crystal	system	method	remark	isotropic part of the ¹⁷O hyperfine tensor [MHz]	A_dip(¹⁷O) (A∥ = A_iso + 2A_dip) [MHz]	¹⁷O quadrupole coupling constant [MHz]	Voronoi spin population of the atom [electrons]
alpha-quartz silica	H–Zr defect pair (H(i)–Zr(Si)), charge 0, spin 1/2, about C1 symmetry, nucleus: O with 1 H at 0.98 Å, 1 Si at 1.67 Å and 1 Zr at 2.19 Å, 2.19 Å from the atom with the most spin	PBEsol on HSE06 geometries	this charge is never the stable one	-101	-2.03	-6.45	0.070
sapphire (alumina)	vacancy–Ge defect pair (V(Al)–Ge(Al)), charge -1, spin 1/2, about C1 symmetry, nucleus: O with 4 Al at 1.87 to 2.02 Å, 2.5 Å from the atom with the most spin	PBEsol on HSE06 geometries	-	-10.3	-21.0	-1.00	0.129
baddeleyite-type hafnium oxide	Hf vacancy, charge -1, spin 1/2, about C1 symmetry, nucleus: O with 2 Hf at 1.91 to 1.96 Å, 2.55 Å from the atom with the most spin	PBEsol on HSE06 geometries	the state is in doubt	-6.21	-6.72	1.06	0.042